Formula & Symmetry & Functional & Result \\
\hline
C$_5$H$_8$CuO$_5$ & No. 14 & r2SCAN+rVV10 & monolayer total magnetic moment 1 μB per formula unit; layer thickness between outermost atomic planes 8.72 Å; d$_{interlayer}$ (bulk) 8.28 Å; nearest atom-pair distance across the interlayer gap 2.24 Å \\
NbP$_2$Se$_6$ & No. 1 & r2SCAN+rVV10 & monolayer total magnetic moment 1 μB per formula unit; layer thickness between outermost atomic planes 3.45 Å; d$_{interlayer}$ (bulk) 6.56 Å; nearest atom-pair distance across the interlayer gap 3.77 Å \\
MnCoO$_4$ & No. 26 & r2SCAN+U+rVV10 & monolayer total magnetic moment 4 μB per formula unit; layer thickness between outermost atomic planes 1.90 Å; relaxation strain of the exfoliated layer -0.2 %; d$_{interlayer}$ (bulk) 4.38 Å; nearest atom-pair distance across the interlayer gap 2.98 Å \\
Co$_3$TeO$_8$ & No. 166 & r2SCAN+U+rVV10 & monolayer total magnetic moment 1 μB per formula unit; layer thickness between outermost atomic planes 1.97 Å; relaxation strain of the exfoliated layer 0.0 %; d$_{interlayer}$ (bulk) 4.42 Å; nearest atom-pair distance across the interlayer gap 2.96 Å \\
Cr$_2$GeTe$_6$ & No. 162 & r2SCAN+rVV10 & monolayer total magnetic moment 5.63 μB per formula unit; layer thickness between outermost atomic planes 3.33 Å; relaxation strain of the exfoliated layer -6.9 %; d$_{interlayer}$ (bulk) 5.58 Å; nearest atom-pair distance across the interlayer gap 3.36 Å \\
niobium diselenide & No. 194 & r2SCAN+rVV10 & monolayer total magnetic moment 1 μB per formula unit; layer thickness between outermost atomic planes 3.34 Å; relaxation strain of the exfoliated layer 0.0 %; d$_{interlayer}$ (bulk) 6.41 Å; nearest atom-pair distance across the interlayer gap 3.67 Å \\
MnSiTe$_3$ & No. 148 & r2SCAN+rVV10 & monolayer total magnetic moment 4 μB per formula unit; layer thickness between outermost atomic planes 3.58 Å; relaxation strain of the exfoliated layer -0.4 %; d$_{interlayer}$ (bulk) 6.90 Å; nearest atom-pair distance across the interlayer gap 4.02 Å \\
chromium oxybromide & No. 59 & r2SCAN+U+rVV10 & monolayer total magnetic moment 3 μB per formula unit; layer thickness between outermost atomic planes 5.34 Å; relaxation strain of the exfoliated layer 0.0 %; d$_{interlayer}$ (bulk) 8.22 Å; nearest atom-pair distance across the interlayer gap 3.84 Å \\